{"compound": "orthorhombic barium praseodymium copper sulfide (BaPrCuS3)", "space_group": "Cmcm, No. 63", "system": "(130) face", "method": "r²SCAN+rVV10", "γ_surf [J/m2]": 0.62}